First-principles data

Compound, Method, Result
ferroelectric orthorhombic HfO2(210)/α-B6O(01-12) junction, r2SCAN+rVV10 with HSE06 band edges, valence-band offset (HfO2 minus B6O) -3.44 eV; conduction-band offset (HfO2 minus B6O) -0.205 eV
rhombohedral Fe2O3(0001)/tetragonal TeO2(101) junction, r2SCAN+rVV10 with HSE06 band edges, valence-band offset (Fe2O3 minus TeO2) 1.04 eV; conduction-band offset (Fe2O3 minus TeO2) 0.354 eV
tetragonal Sr3SiO5(101)/NaCl-type LiI(100) junction, r2SCAN+rVV10 with HSE06 band edges, valence-band offset (Sr3SiO5 minus LiI) -0.00193 eV; conduction-band offset (Sr3SiO5 minus LiI) 0.646 eV
"cubic BaS(100)/tetragonal ZnF2(100) junction, coincidence cell 3", r2SCAN+rVV10 with HSE06 band edges, valence-band offset (BaS minus ZnF2) 2.49 eV; conduction-band offset (BaS minus ZnF2) -0.593 eV